Computed values

germanium(IV) sulfide, freestanding sheet | PBEsol | lattice constant a 3.463 Å | height between the outermost atoms 2.850 Å
tantalum disilicide (P3₂12), Al substituting for Si (Al_Si), 1/18 substitution | r2SCAN | lattice constant a 4.789 Å | lattice constant c 6.582 Å | mean distance from the doped site to its 14 nearest neighbours 2.855 Å | change in volume per atom 0.684 %